DFT results

With PBEsol on HSE06 geometries, we obtain for Au on the Ga site (AuGa) in beta-Ga2O3 (charge +1, spin 1/2, on the Ga site with 6 O at a mean 2.00 Å, about C1 symmetry, nucleus: Ga with 4 O at 1.83 to 1.85 Å, 3.42 Å from the atom with the most spin) an e²qQ/h for ⁶⁹Ga of 12.3 MHz and an atomic spin population (Voronoi partitioning) of 0.004 electrons.

With DFT-HSE06, we obtain for a complex of Ca on the Ga site and Cd on the Ga site (CaGa–CdGa) in wurtzite GaN (charge +1, spin 3/2, about C1 symmetry, nucleus: Ga with 4 N at 1.92 to 1.96 Å, 1.96 Å from the atom with the most spin, the higher in isotropic coupling's size of 2 such) (remark: a state with opposed spins is lower; the ground state is unsure) an e²qQ/h for ⁶⁹Ga of 21.9 MHz, an asymmetry parameter of the electric-field-gradient (EFG) tensor of 0.39, an atomic spin population (Voronoi partitioning) of -0.008 electrons, a s-projected spin magnetization within the atom's PAW sphere of -0.006 electrons, a spin-up minus spin-down p occupation in the atom's PAW sphere of -0.011 electrons and a d contribution to the site's PAW-sphere spin magnetisation of 0.008 electrons.

Calculations on a complex of Li on the Zn site and Li on the Zn site (LiZn–LiZn) in ZnGaInO4 in P2/m, monoclinic (Ga and Zn ordered in rows, charge -1, spin 1/2, about Cs symmetry, nucleus: Ga with 5 O at 1.88 to 2.12 Å, 1.89 Å from the atom with the most spin) with DFT-HSE06 yield an e²qQ/h for ⁶⁹Ga of -6.58 MHz, an asymmetry parameter of the electric-field-gradient (EFG) tensor of 0.72, an atomic spin population (Voronoi partitioning) of -0.011 electrons, a s-projected spin magnetization within the atom's PAW sphere of -0.006 electrons, a spin-up minus spin-down p occupation in the atom's PAW sphere of -0.011 electrons and a d contribution to the site's PAW-sphere spin magnetisation of 0.001 electrons.

Calculations on a complex of Ga on the Al site and N on the O site (GaAl–NO) in alpha-Al2O3 (charge +2, spin 1/2, about C1 symmetry, nucleus: Ga with 5 O at 1.82 to 2.13 Å, part of the defect, 2.64 Å from the atom with the most spin) with DFT-HSE06 yield an e²qQ/h for ⁶⁹Ga of 31.6 MHz, an asymmetry parameter of the electric-field-gradient (EFG) tensor of 0.27, an atomic spin population (Voronoi partitioning) of 0.004 electrons, a s-projected spin magnetization within the atom's PAW sphere of -0.002 electrons, a spin-up minus spin-down p occupation in the atom's PAW sphere of -0.003 electrons and a d contribution to the site's PAW-sphere spin magnetisation of 0.004 electrons.

Calculations on a complex of As on the Si site and Ga on the Si site (AsSi–GaSi) in α-quartz SiO2 in P3221, trigonal (charge +1, spin 1/2, about C1 symmetry, nucleus: Ga with 4 O at 1.75 to 1.94 Å, part of the defect, 1.94 Å from the atom with the most spin) with PBEsol on HSE06 geometries (remark: HSE06, which gave the structure, may spread the hole too far; the sign means little, as η is near 1) yield an e²qQ/h for ⁶⁹Ga of -41.6 MHz.

Calculations on a complex of Ga on the Mg site and Ga on the Mg site (GaMg–GaMg) in B1 MgO (charge -1, spin 1/2, about C2h symmetry, nucleus: Ga with 5 O at 2.13 to 2.44 Å, part of the defect and with the most spin, mean of 2 alike) with PBEsol on HSE06 geometries (remark: this charge is never the stable one) yield an e²qQ/h for ⁶⁹Ga of 5.46 MHz and an atomic spin population (Voronoi partitioning) of 0.241 electrons.